| compound | case | theory | remark | result |
|---|---|---|---|---|
| monoclinic (P21/c) ZrO2 with La on 3.12% of the cation sites and H on 1.56% of the anion sites | stress-free, one quasi-random Zr31LaO63H cell | LDA | not checked against measurements | energy relative to the polar Pca21 phase -25.6 meV per formula unit |
| silicon | Cl_i-Sn_Si, μ_tot(q = +1) = 0 μB, μ_tot(q = 0) = 1 μB | HSE06 | the pair isn't bound at some charges; depends on the cell's size; such energies were too low in their lab check | vertical photoionization energy (electron release from charge 0) 0.13 eV; vertical emission energy if radiative (hole capture at charge 0) 1.01 eV |
| amorphous indium gallium zinc oxide with an atomic ratio of In:Ga:Zn = 2:1:2 | O atom (bonded to 1 Ga and 2 Zn at 1.86 to 1.94 Å), defect-free, melt-quenched sample 5 | r2SCAN | such values missed their lab check; a learned potential made the glass | quadrupole coupling C_Q of ¹⁷O 4.05 MHz; field-gradient asymmetry η 0.15 |
| monoclinic gallium oxide | point defect Li_Ga, charge 0, spin 1, on the Ga site with 4 O at a mean 1.84 Å, about C1 symmetry, nucleus: Ga with 6 O at 1.93 to 2.06 Å, 2.02 Å from the atom with the most spin, mean of 2 alike | r2SCAN on HSE06 geometries | - | quadrupole coupling eQVzz/h of ⁶⁹Ga 12.3 MHz; net spin on the atom (in its Voronoi cell) -0.008 electrons |
| reaction WOCl4(g) + Si2Cl6(g) → WO(SiCl3)Cl3(g) + SiCl4(g) | - | ωB97X-D3(BJ) | - | reaction entropy at 298 K and 1 bar -1.3 J/(mol K); zero-point contribution to the reaction enthalpy 0.5 kJ/mol |
| elementary step CHCHCCCHCHCC* + O* → CCHCCCHCHCC* + OH* on Rh(100) | - | harmonic transition-state theory on optB88-vdW//rev-vdW-DF2 | the same calculation in rev-vdW-DF2 missed its lab check on barriers | log10 of the forward rate constant in s⁻¹ (200 °C, per site at unit coverages) 0.2; log10 of the forward rate constant in s⁻¹ (300 °C, per site at unit coverages) 2.4; log10 of the forward rate constant in s⁻¹ (400 °C, per site at unit coverages) 4.0; log10 of the backward rate constant in s⁻¹ (300 °C, per site at unit coverages) 3.6 |
| m-hafnium oxide | Cu_i-Y_Hf, charge +1, spin 1/2, about C1 symmetry, nucleus: Cu with 4 O at 1.90 to 1.92 Å and 2 Hf at 2.55 Å, part of the defect and with the most spin | PBEsol on HSE06 geometries | transition-metal guests' couplings missed their lab check; the orbital term is left out, and may be large | axial ⁶³Cu hyperfine coupling b (A∥ = a + 2b) -202 MHz |
| gas-phase ligand exchange between Zr(CH3)2F2 and Al(CH3)3 to form Zr(CH3)3F and Al(CH3)2F | - | collision-limit rate theory on PBE0-D3(BJ)//ωB97X-D3(BJ) | not checked against measurements; no saddle was found, and the real rate may be far lower | log10 of an upper bound on the rate constant in cm³ molecule⁻¹ s⁻¹ (100 °C, high-pressure limit) -13.9; log10 of an upper bound on the rate constant in cm³ molecule⁻¹ s⁻¹ (200 °C, high-pressure limit) -12.8; log10 of an upper bound on the rate constant in cm³ molecule⁻¹ s⁻¹ (300 °C, high-pressure limit) -12.1; log10 of an upper bound on the rate constant in cm³ molecule⁻¹ s⁻¹ (400 °C, high-pressure limit) -11.6 |